DFT results

Calculations on the point defect Zn(Ti) in titanium tantalum nitride (TiTaN2) (I4_1/amd) (ordered alloy) with optB86b-vdW on r²SCAN geometries (remark: not checked against measurements) yield a solution energy of Zn relative to bulk Zn and bulk Ti of 3.67 eV.
Calculations on an In atom inserted into amorphous HfO2 (in the 0 charge state, mean over the most stable site of each cell) with PBEsol on r²SCAN geometries (remark: not checked against measurements; a learned potential made the glass; charge or spin leaves the guest in some cells) yield a solution energy relative to bulk In of 2.31 eV and a solution energy referenced to the isolated In atom of -0.41 eV.
With r2SCAN meta-GGA, we obtain for interstitial S in TiAl3 (I4/mmm) (most stable site, S next to 2 Ti and 4 Al, S taken from H2S with release of H2) (remark: not checked against measurements) a dissolution energy neglecting zero-point vibrations of 2.23 eV and a heat of solution with zero-point correction of 2.16 eV.
With RPBE on rescaled r²SCAN geometries, we obtain for the point defect P(i) in Ni2Al3 intermetallic (P-3m1) (lowest-energy site, P referenced to PH3 with H2 as by-product) (remark: not checked against measurements) a dissolution energy neglecting zero-point vibrations of 1.09 eV and a dissolution energy with r2SCAN zero-point correction of 0.91 eV.
With r2SCAN meta-GGA, we obtain for the point defect Mn(i) in titanium silicide (TiSi) (Pnma) (remark: not checked against measurements) a solution energy of Mn relative to bulk Mn of 3.20 eV.
With r2SCAN meta-GGA, we obtain for Ge on Nb's site in Nb4N3 (I4/mmm) (the lowest of the inequivalent sites, rich limits set by the pure elements or spontaneous vacancies, ignoring other compounds) (remark: not checked against measurements) a dissolution energy of Ge from bulk Ge (Nb-rich) of 2.92 eV and a dissolution energy of Ge from bulk Ge (N-rich) of 1.29 eV.
Calculations on the point defect Os(Ti) in titanium boride (TiB2) (P6/mmm) (chemical-potential range limited by precipitation of the pure elements or by vacancies forming spontaneously, without other compounds as competing phases) with RPBE on r²SCAN geometries (remark: not checked against measurements; may not be converged with the cell's size) yield a dissolution energy of Os from bulk Os (Ti-rich) of 4.30 eV and a dissolution energy of Os from bulk Os (B-rich) of 1.19 eV.
Calculations on the point defect K(Ta) in Ta (Im-3m) with optB86b-vdW on r²SCAN geometries (remark: not checked against measurements; may not be converged with the cell's size) yield a solution energy of K relative to bulk K of 5.98 eV.
Calculations on an extra Rh atom in amorphous GeS2 (charge 0, mean over cells' lowest sites) with r2SCAN meta-GGA (remark: not checked against measurements; a learned potential made the glass; the guest binds to a flaw of the glass in some cells; the glass settled further in some cells) yield a solution energy relative to bulk Rh of -0.22 eV and a solution energy referenced to the isolated Rh atom of -5.63 eV.
Calculations on the point defect Ga(W) in tungsten silicide (WSi2) (I4/mmm) (chemical-potential range limited by precipitation of the pure elements or by vacancies forming spontaneously, without other compounds as competing phases) with RPBE on r²SCAN geometries (remark: not checked against measurements; may not be converged with the cell's size) yield a dissolution energy of Ga from bulk Ga (W-rich) of 4.20 eV and a dissolution energy of Ga from bulk Ga (Si-rich) of 3.29 eV.
With optB86b-vdW on r²SCAN geometries, we obtain for the point defect Ag(i) in molybdenum carbide (Mo2C) (Pbcn) (remark: not checked against measurements) a solution energy of Ag relative to bulk Ag of 6.70 eV.
With RPBE on r²SCAN geometries, we obtain for the point defect Ni(Pd) in palladium silicide (Pd2Si) (P-62m) (lowest-energy inequivalent site) (remark: not checked against measurements) a solution energy of Ni relative to bulk Ni and bulk Pd of 0.27 eV.
Calculations on the point defect Ti(Al) in RhAl intermetallic (Pm-3m) with optB86b-vdW on r²SCAN geometries (remark: not checked against measurements) yield a solution energy of Ti relative to bulk Ti and bulk Al of 0.43 eV.
Calculations on an Mo atom inserted into amorphous Y2Si2O7 (charge +1, Fermi level at the gap centre, ⟨lowest-energy site⟩ averaged over the simulation cells) with PBEsol on r²SCAN geometries (remark: not checked against measurements; a learned potential made the glass) yield a solution energy relative to bulk Mo of 3.39 eV and a solution energy referenced to the isolated Mo atom of -3.73 eV.
Calculations on one B atom captured by the Ta monovacancy in tantalum aluminum carbide (Ta2AlC) (P6_3/mmc) (B surrounded by 2 Al and 4 Ta, one Al transferred from the Al to the Ta sublattice, including the cost of creating the vacancy, B from B2H6 decomposition with H2 evolution, removed Ta relative to the pure element) with PBEsol on rescaled r²SCAN geometries (remark: not checked against measurements; a site further from the vacancy may bind it more) yield a dissolution energy neglecting zero-point vibrations of 4.31 eV and a dissolution energy with r2SCAN zero-point correction of 3.93 eV.
Calculations on Y on Rh's site in RhSi (Pnma) (rich limits set by the pure elements or spontaneous vacancies, ignoring other compounds) with PBEsol on r²SCAN geometries (remark: not checked against measurements; may not be converged with the cell's size) yield a dissolution energy of Y from bulk Y (Rh-rich) of 2.68 eV and a dissolution energy of Y from bulk Y (Si-rich) of 0.91 eV.